1. cleavage of the Mo(C₆H₆)–C₆H₆ bond in gas-phase Mo(C₆H₆)₂: ωB97M-V//ωB97X-D3(BJ) (remark: not checked against measurements) bond dissociation energy at 0 K 3.33 eV
2. SiBr₂ + Br channel of gas-phase SiBr₃ dissociation: CCSD(T)//ωB97X-D3(BJ) (remark: not checked against measurements) bond dissociation energy at 0 K 2.10 eV
3. gas-phase dissociation InMe(nBu) → InMe + nBu: CCSD(T)//ωB97X-D3(BJ) (remark: not checked against measurements) bond dissociation energy at 0 K 0.89 eV
4. dissociation of gaseous TiCl into Ti and Cl atoms: PBE0-D3(BJ)//ωB97X-D3(BJ) (remark: not checked against measurements; a ground state's spin is unsure) bond dissociation energy at 0 K 4.70 eV
5. the gas-phase dissociation SiMe(CF3) → Si(CF3) + CH3: B2GP-PLYP-D3(BJ)//ωB97X-D3(BJ) (remark: not checked against measurements) bond dissociation energy at 0 K 3.19 eV
6. the gas-phase dissociation ZrPhCl3 → ZrCl3 + Ph: r²SCAN-D4//ωB97X-D3(BJ) (remark: not checked against measurements) bond dissociation energy at 0 K 3.25 eV
7. CF₃CCF₂ + F channel of gas-phase C₃F₆ dissociation, parent molecule: hexafluoropropene: r²SCAN-D4//ωB97X-D3(BJ) (remark: not checked against measurements) bond dissociation energy at 0 K 4.96 eV
8. splitting of a free [TaF₅]2 molecule into two separate TaF₅ monomers: B2GP-PLYP-D3(BJ)//ωB97X-D3(BJ) (remark: not checked against measurements) bond dissociation energy at 0 K 1.32 eV
9. the gas-phase dissociation MgI2 → MgI + I: CCSD(T)//ωB97X-D3(BJ) (remark: not checked against measurements) bond dissociation energy at 0 K 3.35 eV
10. gas-phase dissociation nPrSH → CH2CH2SH + CH3, parent molecule: 1-propanethiol: CCSD(T)//ωB97X-D3(BJ) (remark: not checked against measurements) bond dissociation energy at 0 K 3.74 eV
11. the gas-phase dissociation V(OMe) → V + OCH3: ωB97M-V//ωB97X-D3(BJ) (remark: not checked against measurements; a ground state's spin is unsure) bond dissociation energy at 0 K 3.70 eV
12. gas-phase dissociation HfI(NMe2)3 → Hf(NMe2)3 + I: ωB97M-V//ωB97X-D3(BJ) (remark: not checked against measurements) bond dissociation energy at 0 K 4.25 eV